cubic antiperovskite InMn₃N was studied in DFT-r2SCAN, where its lowest antisite pair formation energy equals 2.34 eV.
Within DFT-r2SCAN, AlHg₂CuTe₄ in I4̄2m (elements: metals) is found to have a lowest antisite pair formation energy of 0.08 eV.
MnLu₂S₄ thiospinel was studied in DFT-r2SCAN, where its lowest antisite pair formation energy equals 1.08 eV.
Co₃Mn₂Si in Cmmm was studied in DFT-r2SCAN, where its lowest antisite pair formation energy equals -0.39 eV.
Sc₅SbTe₅ in C2/m was studied in r²SCAN+rVV10, where its lowest antisite pair formation energy equals 0.41 eV.
TaNiP in Pnma was studied in DFT-r2SCAN, where its lowest antisite pair formation energy equals 2.77 eV.
Mn5Fe2 in C2/c was studied in DFT-r2SCAN, where its lowest antisite pair formation energy equals 0.35 eV.
Mn2CoAl in F-43m was studied in DFT-r2SCAN, where its lowest antisite pair formation energy equals 0.38 eV.
PtZnSb in F-43m was studied in DFT-r2SCAN, where its lowest antisite pair formation energy equals 0.83 eV.
BeTa₄Ge in P4/mcc was studied in DFT-r2SCAN, where its lowest antisite pair formation energy equals -0.19 eV.
Within r²SCAN+rVV10, GaCdAgTe₃ in C222₁ (elements: metals) is found to have a lowest antisite pair formation energy of 0.19 eV.
BaGa2As2 in P21/c was studied in DFT-r2SCAN, where its lowest antisite pair formation energy equals 2.51 eV.